Computed values

| formula | theory | shortest Al–Cu bond length between adsorbate and surface [Å] | d_min(Al_ads-Al_surf) [Å] | r(Al–H) within the adsorbate [Å] |
|---|---|---|---|---|
| adsorbed AlH on θ-CuAl2(101) with mixed Al/Cu termination | rev-vdW-DF2 | 2.52 | 2.77 | 1.60 |